SbNiO3 (P4mm) was studied in PW91 (remark: doubtful: it includes the strain energy of another functional's geometry), where its formation energy equals -0.85 eV per atom.
orthorhombic BaTiTe₂H₂ (Pmm2, orthorhombic) was studied in PET-OMat-S (machine-learned potential), where its formation energy equals -0.64 eV per atom.
Within DFT (PBEsol), tetragonal ZrPb₄Ge₅ (I4̄, tetragonal) is found to have a formation energy of 0.35 eV per atom.
Within PET-OMAD-S (machine-learned potential), orthorhombic Ta₆NbC₇ (Immm, orthorhombic) is found to have a formation energy of -0.68 eV per atom.
Ni2Si5 (P4/mmm) was studied in MACE-MPA-0 (machine-learned potential), where its formation energy equals -0.13 eV per atom.
tetragonal Al₂Sn (I4/mmm, tetragonal) was studied in r2SCAN meta-GGA, where its formation energy equals 0.25 eV per atom.
Within SCAN, monoclinic PtNi₃GeSi₃ (Pm, monoclinic) (remark: doubtful: it includes the strain energy of another functional's geometry) is found to have a formation energy of -0.54 eV per atom.
rhombohedral PbZnSSe (R3m, rhombohedral) was studied in DFT (PBE), where its formation energy equals -0.56 eV per atom.